| compound | space group | theory | remark | relative energy vs. the Fd-3m polymorph [meV atom⁻¹] |
|---|---|---|---|---|
| GeO2 (germanium dioxide) | P41212, No. 92 | WC | - | -242.1 |
| berndtite (tin disulfide) | P-3m1, No. 164 | r²SCAN+D3(BJ) | - | -1.99 |
| MgAg2 | Cmcm, No. 63 | r2SCAN | doubtful: it includes the strain energy of another functional's geometry | -96.52 |
| TiS2 (titanium disulfide) | P63/mmc, No. 194 | LDA | doubtful: it includes the strain energy of another functional's geometry | 131.3 |
| CdAl | Pm-3m, No. 221 | PET-MAD-S 1.6 (machine-learned potential) | - | 22.04 |
| MoO2 | P-3m1 | SCAN | doubtful: it includes the strain energy of another functional's geometry | -21.15 |
| beta-tin nitride | - | PBE+D3(BJ) | - | 205.4 |